{"formula": "F-43m SiGe host with indium incorporated at 3.7% of the germanium lattice positions (8.7×10²⁰ cm⁻³)", "case": "periodically doped ordered alloy, neutral impurities, r2SCAN cell parameters from before doping, excluding SOC", "xc": "HSE06 on r2SCAN geometries", "remark": "not checked against measurements", "Fermi-surface band velocity as a fraction of the undoped band's, corrected for folding by the dopant superlattice": 1, "spectral weight of the band crossing E_F after unfolding [%]": 78, "In character of the band at the Fermi surface [%]": 9.2, "fraction of the band on the replaced host atom prior to doping, at the Fermi surface [%]": 2.2}
{"formula": "3C-SiC crystal (F-43m) with 3.0×10²¹ germanium atoms per cubic centimeter incorporated on 6.25% of its silicon sites", "case": "neutral dopants on a regular lattice, r2SCAN cell of the dopant-free crystal, SOC off", "xc": "HSE06 on r2SCAN geometries", "remark": "not checked against measurements", "conduction-band velocity normalised to the undoped value, after correction for supercell folding, at the energy to which one electron per dopant would fill the band": 0.99, "conduction-band unfolding weight at the nominal Fermi energy for one electron per impurity [%]": 99, "projection of the conduction band onto Ge atoms at the Fermi energy for one electron per dopant atom [%]": 5.4, "pre-doping CB weight on the replaced atom at E_F for 1 e⁻ per dopant [%]": 4.7}
{"formula": "Ta-substituted 2H-MoS2 (P63/mmc, 12.5% of the Mo sublattice, 2.3×10²¹ dopants/cm³)", "case": "layered bulk crystal, periodic neutral dopants, pristine r2SCAN+rVV10 cell, no SOC", "xc": "TASK on r2SCAN+rVV10 geometries", "remark": "not checked against measurements; the band is ill-defined at some k-points", "Fermi-surface band velocity as a fraction of the undoped band's, corrected for folding by the dopant superlattice": 1.05, "spectral weight of the band crossing E_F after unfolding [%]": 78, "Ta character of the band at the Fermi surface [%]": 3.5, "fraction of the band on the replaced host atom prior to doping, at the Fermi surface [%]": 8.0}
{"formula": "3C-SiC crystal (F-43m) with 3.0×10²¹ antimony atoms per cubic centimeter incorporated on 6.25% of its carbon sites", "case": "neutral dopants on a regular lattice, r2SCAN cell of the dopant-free crystal, SOC off", "xc": "HSE06 on r2SCAN geometries", "remark": "not checked against measurements", "Fermi-surface band velocity as a fraction of the undoped band's, corrected for folding by the dopant superlattice": 1.07, "spectral weight of the band crossing E_F after unfolding [%]": 71, "Sb character of the band at the Fermi surface [%]": 9.8, "fraction of the band on the replaced host atom prior to doping, at the Fermi surface [%]": 1.5}
{"formula": "InGaZnO4 (R3m) with Nb on 25% of the Zn sites (3.1×10²¹ cm⁻³)", "case": "crystal with Ga and Zn in separate layers, periodic array of neutral dopants, at the undoped r2SCAN lattice, no spin-orbit coupling", "xc": "HSE06 on r2SCAN geometries", "remark": "not checked against measurements", "Fermi-surface band velocity as a fraction of the undoped band's, corrected for folding by the dopant superlattice": 1.04, "spectral weight of the band crossing E_F after unfolding [%]": 96, "Nb character of the band at the Fermi surface [%]": 1.4, "fraction of the band on the replaced host atom prior to doping, at the Fermi surface [%]": 2.0}
{"formula": "Ge (Fd-3m) with Si on 1.85% of the Ge sites (8.1×10²⁰ cm⁻³)", "case": "periodic array of neutral dopants, at the undoped r2SCAN lattice, no spin-orbit coupling, conduction band edge taken at L", "xc": "TASK on r2SCAN geometries", "remark": "not checked against measurements", "conduction-band velocity normalised to the undoped value, after correction for supercell folding, at the energy to which one electron per dopant would fill the band": 1, "conduction-band unfolding weight at the nominal Fermi energy for one electron per impurity [%]": 99, "projection of the conduction band onto Si atoms at the Fermi energy for one electron per dopant atom [%]": 1.9, "pre-doping CB weight on the replaced atom at E_F for 1 e⁻ per dopant [%]": 1.9}
{"formula": "Sn-doped Si3Ge (P-4m2, 3.12% of Ge sites substituted, 3.8×10²⁰ cm⁻³)", "case": "periodically doped ordered alloy, neutral impurities, r2SCAN cell parameters from before doping, excluding SOC", "xc": "TASK on r2SCAN geometries", "remark": "not checked against measurements", "conduction-band velocity normalised to the undoped value, after correction for supercell folding, at the energy to which one electron per dopant would fill the band": 1, "conduction-band unfolding weight at the nominal Fermi energy for one electron per impurity [%]": 100, "projection of the conduction band onto Sn atoms at the Fermi energy for one electron per dopant atom [%]": 1.3, "pre-doping CB weight on the replaced atom at E_F for 1 e⁻ per dopant [%]": 1.3}
{"formula": "InGaZnO4 (R3m) with Hf on 6.25% of the Ga sites (7.7×10²⁰ cm⁻³)", "case": "crystal with Ga and Zn in separate layers, periodic array of neutral dopants, at the undoped r2SCAN lattice, no spin-orbit coupling", "xc": "DFT-r2SCAN", "remark": "not checked against measurements", "Fermi-surface band velocity as a fraction of the undoped band's, corrected for folding by the dopant superlattice": 0.98, "spectral weight of the band crossing E_F after unfolding [%]": 99, "Hf character of the band at the Fermi surface [%]": 0.6, "fraction of the band on the replaced host atom prior to doping, at the Fermi surface [%]": 1.0}
{"formula": "ZnO (P63mc) with La on 6.25% of the Zn sites (2.6×10²¹ cm⁻³)", "case": "periodic array of neutral dopants, at the undoped r2SCAN lattice, no spin-orbit coupling", "xc": "DFT-r2SCAN", "remark": "not checked against measurements", "Fermi-surface band velocity as a fraction of the undoped band's, corrected for folding by the dopant superlattice": 0.99, "spectral weight of the band crossing E_F after unfolding [%]": 85, "La character of the band at the Fermi surface [%]": 4.8, "fraction of the band on the replaced host atom prior to doping, at the Fermi surface [%]": 2.6}
{"formula": "3C-SiC crystal (F-43m) with 1.8×10²¹ tin atoms per cubic centimeter incorporated on 3.7% of its carbon sites", "case": "neutral dopants on a regular lattice, r2SCAN cell of the dopant-free crystal, SOC off", "xc": "DFT-r2SCAN", "remark": "not checked against measurements", "conduction-band velocity normalised to the undoped value, after correction for supercell folding, at the energy to which one electron per dopant would fill the band": 0.99, "conduction-band unfolding weight at the nominal Fermi energy for one electron per impurity [%]": 82, "projection of the conduction band onto Sn atoms at the Fermi energy for one electron per dopant atom [%]": 5.9, "pre-doping CB weight on the replaced atom at E_F for 1 e⁻ per dopant [%]": 1.1}
{"formula": "tantalum-doped In2O3 (Ia-3) containing 9.5×10²⁰ cm⁻³ of substitutional Ta_In (3.12% of that sublattice)", "case": "neutral dopant in a periodic supercell, site coordinated by 6 O, undoped r2SCAN lattice parameters, site symmetry 2, without SOC", "xc": "HSE06 on r2SCAN geometries", "remark": "not checked against measurements; another form is close in energy, and other methods may prefer it", "Fermi-surface band velocity as a fraction of the undoped band's, corrected for folding by the dopant superlattice": 0.96, "spectral weight of the band crossing E_F after unfolding [%]": 92, "Ta character of the band at the Fermi surface [%]": 3.4, "fraction of the band on the replaced host atom prior to doping, at the Fermi surface [%]": 1.6}
{"formula": "3C-SiC crystal (F-43m) with 1.8×10²¹ antimony atoms per cubic centimeter incorporated on 3.7% of its carbon sites", "case": "neutral dopants on a regular lattice, r2SCAN cell of the dopant-free crystal, SOC off", "xc": "LAK on r2SCAN geometries", "remark": "not checked against measurements", "Fermi-surface band velocity as a fraction of the undoped band's, corrected for folding by the dopant superlattice": 1, "spectral weight of the band crossing E_F after unfolding [%]": 77, "Sb character of the band at the Fermi surface [%]": 5.7, "fraction of the band on the replaced host atom prior to doping, at the Fermi surface [%]": 1.1}
{"formula": "4H-SiC (P63mc) with P on 2.08% of the C sites (1.0×10²¹ cm⁻³)", "case": "periodic array of neutral dopants, site beside 4 Si (hexagonal), at the undoped r2SCAN lattice, site symmetry 3m, no spin-orbit coupling", "xc": "TASK on r2SCAN geometries", "remark": "not checked against measurements; another form is close in energy, and other methods may prefer it", "Fermi-surface band velocity as a fraction of the undoped band's, corrected for folding by the dopant superlattice": 0.98, "spectral weight of the band crossing E_F after unfolding [%]": 97, "P character of the band at the Fermi surface [%]": 2.7, "fraction of the band on the replaced host atom prior to doping, at the Fermi surface [%]": 0.4}
{"formula": "2H-WS2 (space group P63/mmc) with Ta replacing 4.17% of the W atoms (7.7×10²⁰ cm⁻³)", "case": "layered bulk crystal, periodic neutral dopants, pristine r2SCAN+rVV10 cell, no SOC", "xc": "HSE06 on r2SCAN+rVV10 geometries", "remark": "not checked against measurements", "Fermi-surface band velocity as a fraction of the undoped band's, corrected for folding by the dopant superlattice": 1.01, "spectral weight of the band crossing E_F after unfolding [%]": 89, "Ta character of the band at the Fermi surface [%]": 5.7, "fraction of the band on the replaced host atom prior to doping, at the Fermi surface [%]": 2.9}
{"formula": "W-substituted β-Ga2O3 (C2/m, W on Ga sites, W/(W+Ga) = 4.17 at.%, 1.6×10²¹ cm⁻³)", "case": "uncharged dopants in a regular array, each next to 6 oxygen atoms, r2SCAN lattice as before doping, mirror-only site symmetry, SOC ignored", "xc": "TASK on r2SCAN geometries", "remark": "not checked against measurements", "conduction-band velocity normalised to the undoped value, after correction for supercell folding, at the energy to which one electron per dopant would fill the band": 0.99, "conduction-band unfolding weight at the nominal Fermi energy for one electron per impurity [%]": 97, "projection of the conduction band onto W atoms at the Fermi energy for one electron per dopant atom [%]": 0.7, "pre-doping CB weight on the replaced atom at E_F for 1 e⁻ per dopant [%]": 2.1}
{"formula": "P42/mnm phase of SnO2 in which cerium substitutes for 3.12% of the tin atoms (8.6×10²⁰ dopants per cm³)", "case": "neutral dopants on a regular lattice, r2SCAN cell of the dopant-free crystal, SOC off", "xc": "TASK on r2SCAN geometries", "remark": "not checked against measurements", "conduction-band velocity normalised to the undoped value, after correction for supercell folding, at the energy to which one electron per dopant would fill the band": 0.95, "conduction-band unfolding weight at the nominal Fermi energy for one electron per impurity [%]": 83, "projection of the conduction band onto Ce atoms at the Fermi energy for one electron per dopant atom [%]": 4.8, "pre-doping CB weight on the replaced atom at E_F for 1 e⁻ per dopant [%]": 1.7}
{"formula": "Bi-doped Si3Ge (P-4m2, 2.08% of Si sites substituted, 7.5×10²⁰ cm⁻³)", "case": "ordered alloy, periodic array of neutral dopants, site beside 2 Si and 2 Ge, at the undoped r2SCAN lattice, site symmetry mm2, no spin-orbit coupling", "xc": "HSE06 on r2SCAN geometries", "remark": "not checked against measurements; another form is close in energy, and other methods may prefer it", "Fermi-surface band velocity as a fraction of the undoped band's, corrected for folding by the dopant superlattice": 1, "spectral weight of the band crossing E_F after unfolding [%]": 88, "Bi character of the band at the Fermi surface [%]": 7.0, "fraction of the band on the replaced host atom prior to doping, at the Fermi surface [%]": 1.5}
{"formula": "InP:C (F-43m, [C] = 1.2×10²¹ cm⁻³, 6.25% of the P sublattice)", "case": "neutral dopant repeated periodically, cell clamped at the dopant-free r2SCAN+rVV10 lattice, SO coupling ignored", "xc": "LAK on r2SCAN geometries", "remark": "not checked against measurements", "Fermi-surface band velocity as a fraction of the undoped band's, corrected for folding by the dopant superlattice": 0.97, "spectral weight of the band crossing E_F after unfolding [%]": 96, "C character of the band at the Fermi surface [%]": 6.3, "fraction of the band on the replaced host atom prior to doping, at the Fermi surface [%]": 4.6}
{"formula": "F-43m SiGe host with carbon incorporated at 3.12% of the silicon lattice positions (7.3×10²⁰ cm⁻³)", "case": "periodically doped ordered alloy, neutral impurities, r2SCAN cell parameters from before doping, excluding SOC", "xc": "HSE06 on r2SCAN geometries", "remark": "not checked against measurements", "conduction-band velocity normalised to the undoped value, after correction for supercell folding, at the energy to which one electron per dopant would fill the band": 0.92, "conduction-band unfolding weight at the nominal Fermi energy for one electron per impurity [%]": 74, "projection of the conduction band onto C atoms at the Fermi energy for one electron per dopant atom [%]": 4.8, "pre-doping CB weight on the replaced atom at E_F for 1 e⁻ per dopant [%]": 1.5}
{"formula": "3C-SiC crystal (F-43m) with 1.5×10²¹ phosphorus atoms per cubic centimeter incorporated on 3.12% of its silicon sites", "case": "neutral dopants on a regular lattice, r2SCAN cell of the dopant-free crystal, SOC off", "xc": "DFT-r2SCAN", "remark": "not checked against measurements", "Fermi-surface band velocity as a fraction of the undoped band's, corrected for folding by the dopant superlattice": 0.99, "spectral weight of the band crossing E_F after unfolding [%]": 97, "P character of the band at the Fermi surface [%]": 5.6, "fraction of the band on the replaced host atom prior to doping, at the Fermi surface [%]": 2.3}
{"formula": "Si3Ge (P-4m2) with Al on 0.694% of the Si sites (2.5×10²⁰ cm⁻³)", "case": "ordered alloy, periodic array of neutral dopants, site beside 2 Si and 2 Ge, at the undoped r2SCAN lattice, site symmetry mm2, no spin-orbit coupling", "xc": "TASK on r2SCAN geometries", "remark": "not checked against measurements; another form is close in energy, and other methods may prefer it", "Fermi-surface band velocity as a fraction of the undoped band's, corrected for folding by the dopant superlattice": 0.98, "spectral weight of the band crossing E_F after unfolding [%]": 94, "Al character of the band at the Fermi surface [%]": 1.2, "fraction of the band on the replaced host atom prior to doping, at the Fermi surface [%]": 0.5}
{"formula": "2H-WSe2 (space group P63/mmc) with V replacing 2% of the W atoms (3.2×10²⁰ cm⁻³)", "case": "layered bulk crystal, periodic neutral dopants, pristine r2SCAN+rVV10 cell, no SOC", "xc": "TASK on r2SCAN+rVV10 geometries", "remark": "not checked against measurements", "Fermi-surface band velocity as a fraction of the undoped band's, corrected for folding by the dopant superlattice": 0.94, "spectral weight of the band crossing E_F after unfolding [%]": 73, "V character of the band at the Fermi surface [%]": 12, "fraction of the band on the replaced host atom prior to doping, at the Fermi surface [%]": 1.4}
{"formula": "C-doped Ge (Fd-3m, 2.0×10²⁰ cm⁻³, 0.463 at.% substitutional C)", "case": "neutral dopants on a regular lattice, r2SCAN cell of the dopant-free crystal, SOC off, L valley used for the CBM", "xc": "DFT-r2SCAN", "remark": "not checked against measurements", "conduction-band velocity normalised to the undoped value, after correction for supercell folding, at the energy to which one electron per dopant would fill the band": 0.97, "conduction-band unfolding weight at the nominal Fermi energy for one electron per impurity [%]": 90, "projection of the conduction band onto C atoms at the Fermi energy for one electron per dopant atom [%]": 1.6, "pre-doping CB weight on the replaced atom at E_F for 1 e⁻ per dopant [%]": 0.5}
{"formula": "InGaZnO4:Al (R3m) at a doping concentration of 7.7×10²⁰ cm⁻³ (6.25% of In replaced)", "case": "gallium and zinc occupying different crystal layers, neutral dopant superlattice, r2SCAN cell parameters of the undoped host, SOC excluded", "xc": "DFT-r2SCAN", "remark": "not checked against measurements", "conduction-band velocity normalised to the undoped value, after correction for supercell folding, at the energy to which one electron per dopant would fill the band": 0.99, "conduction-band unfolding weight at the nominal Fermi energy for one electron per impurity [%]": 99, "projection of the conduction band onto Al atoms at the Fermi energy for one electron per dopant atom [%]": 0.4, "pre-doping CB weight on the replaced atom at E_F for 1 e⁻ per dopant [%]": 1.8}